| Compound | Space group | Case | Method | Remark | Result |
|---|---|---|---|---|---|
| tetragonal YNbO4 | I41/a | - | MACE-MPA-0 (machine-learned potential) | - | heat of formation -3.3 eV atom⁻¹ |
| Ag3CaSr | Cmcm | (001) surface, thickness t = 9.3 Å | HSE06 hybrid DFT | doubtful: it includes the strain energy of another functional's geometry | γ_surf 0.7 J/m2 |
| BiSb5Se3Te6 | P3m1 | neutral Bi antisite on the Se site (Bi_Se) (next to 6 Sb), 45-atom host supercell, chemical potentials taken from the elemental phases | optB88-vdW | doubtful: it includes the strain energy of another functional's geometry | defect formation energy 1.7 eV |
| Ru4TaTi3 | P4/mmm | (110) surface, thickness t = 10.9 Å | BEEF-vdW | - | DOS within ~0.2 eV of EF 0.710 states/eV per atom |
| Hf3N5TiV | R3m | neutral Hf-site vacancy (v_Hf) (site 2 of 3), 40-site supercell | DFT (PBEsol) | - | DOS within ~0.4 eV of EF 0.375 states/eV per atom; near-EF spin polarization 0.28 %; total spin magnetic moment of the cell 0.102 Bohr magnetons; largest atomic spin magnetic moment 0.754 Bohr magnetons |
| ordered In0.375Ga0.125Al0.5As | Pm | B on the Al site (B_Al) (site 2 of 4), doped with 6.25% boron | TASK | - | calculated largest Eg near the Fermi energy 1.786 eV; calculated HOMO-LUMO energy gap ΔEHL 1.786 eV |
| MAX-phase CGaTa2 | - | Ag on the Ga site (Ag_Ga), 1 out of 8 | DFT (PBEsol) | - | substitution energy E_sub 1.2 eV |
| Mn4Pd3Ni | Fmmm | - | PBEsol+DMFT | - | largest screened d-shell local moment in the paramagnetic phase 3.844 Bohr magnetons; maximum equal-time d-shell moment 3.941 Bohr magnetons |
| AuGa3Pd4Sr2 | P-4m2 | neutral Sr-site vacancy (V_Sr), 30-site supercell | HSE06 hybrid DFT | - | DOS within ~0.4 eV of EF 0.340 states/eV per atom |
| Fe5Pt | R-3m | (11-20) surface, 3.9 Å film | r2SCAN meta-GGA | not the ground state; doubtful | near-EF spin polarization -74.03 % |
| Al3In3P5Sb | P3m1 | Pb on the Al site (Pb_Al) (site 2 of 3), 1 out of 12 | r²SCAN+SOC | - | DOS within ~0.4 eV of EF 0.075 states/eV per atom |
| FePSe | P21/c | (001) surface, thickness t = 10.6 Å | HISS | - | CBM depth below vacuum 4.4 eV |
| C2NY6 | C2/m | (010) surface, thickness t = 7.1 Å | r²SCAN+SOC | doubtful: it includes the strain energy of another functional's geometry | γ_surf 1.4 J/m2 |
| CaIrFeGe2 | I-4m2 | Sc substituting for Ca, 1 in 5 | DFT (PBEsol) | doubtful | substitution energy E_sub 0.0 eV |
| CaHfO3 (calcium hafnate) | R-3 | (11-20) surface, thickness t = 5.5 Å | HISS | - | ionization energy 7.5 eV |
| AgAu4 | C2/m | - | EAM (force field) | doubtful | mean atomic volume 17 Å³ per atom |
| AgHfSc | - | slab cut parallel to the (001) plane, thickness ≈ 12 Å, indexed as {001} in the underlying tetragonal cell | DFT (PBEsol) | - | a-axis lattice constant 3.163 angstrom; unit-cell parameter b 6.316 angstrom; average distance from each atom to its closest neighbor 2.922 angstrom; out-of-plane distance between the outermost atoms 9.961 angstrom |
| Ta3Mo | - | (100) film, about 9 Å thick ({110} on the underlying cubic axes), with V for the outermost Mo | r2SCAN meta-GGA | - | DOS within ~0.2 eV of EF 1.207 states/eV per atom |
| Cu2ZnSiS2Te2 | C2 | Se substituting for S, 1 in 8 | r²SCAN+D3(BJ) | - | substitution energy E_sub 0.5 eV |
| Sc5Te2 | Cmcm | - | DFT-LDA | - | DOS within ~0.4 eV of EF 1.071 states/eV per atom |
| AlNbTi | P63/mmc | (11-20) surface, thickness t = 9.2 Å | WC | - | DOS within ~0.2 eV of EF 1.015 states/eV per atom |
| ordered InSe0.5S0.5 | P63mc | Ga on the In site (Ga_In) (site 1 of 4), 1 out of 24 | HSE06+D3(BJ) | - | substitution energy E_sub -0.1 eV |
| HgO2Rb2 | I4/mmm | (110) surface, thickness t = 11.6 Å | HSE06 hybrid DFT | - | γ_surf 0.1 J/m2 |
| Al2Mo4TaW | R-3m | Hf on the Ta site (Hf_Ta), 1 out of 4 | HSE12s | - | DOS within ~0.4 eV of EF 0.832 states/eV per atom |